Simulation summary

Mo2NbEr [P2/m]
functional: DFT-PBEsol
mean Er-site bond distance (CN = 14): 3.046 Å